Computed values

According to DFT-PBEsol, W$_2$GeSi$_3$ [Imma] (at 6 GPa) has a density of states within about 0.4 eV of the Fermi energy of 0.161 states/eV per atom.